compound	symmetry	system	functional	remark	result	lab value
cubic TiS$_{2}$	-	(001)-oriented surface, 4.9 Å thick	DFT-PBE	-	mean distance to the nearest neighbour 2.299 Å; distance between the film's outermost nuclei 2.724 Å; shortest distance between two atoms 2.299 Å	-
ZnO	-	(110) film, about 10 Å thick, with Mg for the outermost Zn	DFT-PBE	-	mean distance to the nearest neighbour 1.945 Å; height between the outermost atoms 8.173 Å; distance from a replaced site to the nearest atom of the rest of the film 1.883 Å	-
rhombohedral ordered In$_{0.5}$Ga$_{0.5}$P$_{0.75}$As$_{0.25}$	#160	Ge replacing Ga (Ge$_{Ga}$) (site 2 of 2), sublattice concentration 1/8	DFT-PBEsol	-	calculated gap between filled and empty levels 0.000 eV	-
hexagonal HfNbN$_{2}$	#187	(11$\bar{2}$0)-oriented surface, 7.6 Å thick	PET-OMat-S (machine-learned potential)	-	surface energy 2.10 J/m²	-
Ga2TeSe	R3m	sheet, 1 layer	PBE+D3(BJ)	-	mean distance to the nearest neighbour 2.514 Å; height between the outermost atoms 4.909 Å; lattice constant a 3.930 Å	-
tetragonal ordered Ge$_{0.5}$Si$_{0.5}$O$_{2}$	#109	-	DFT-PBEsol	-	volume 8.6 Å³ per atom	-
rhombohedral SnSb$_{2}$Te$_{4}$	#166	2D form, 2-layer stack	rVV10	-	cleavage energy 0.43 J/m²	-
monoclinic ZrSiN$_{2}$O	#9	-	DFT-PBE	doubtful	hole mass (harmonic mean over directions) 1.908 m_e	-
wurtzite AlP	-	(11$\bar{2}$0)-oriented surface, 7.7 Å thick	DFT-PBEsol	-	surface energy 0.89 J/m²	-
rock-salt BaS	-	(110)-oriented surface, 15.7 Å thick	DFT-PBE	-	ionization potential 3.67 eV	BaS (cubic, Fm-3m): ionisation energy = 4.9 eV (298 K, photoelectric threshold)
triclinic ordered ZnSi$_{0.75}$Ge$_{0.25}$N$_{2}$	#1	O replacing N (O$_{N}$) (site 6 of 8), sublattice concentration 1/16	DFT-r2SCAN	-	lattice constant a 5.097 Å; lattice constant b 5.306 Å; lattice constant c 6.347 Å; mean distance from the doped site to its 2 nearest neighbours 1.733 Å; change in volume per atom 1.641 %	-
MgI$_{2}$	-	Te replacing I (Te$_{I}$) in a sheet, sublattice concentration 1/24	DFT-PBE	-	lattice constant a 4.186 Å; height between the outermost atoms 3.503 Å; mean distance from the doped site to its 3 nearest neighbours 2.944 Å; change in area per atom -0.707 %	-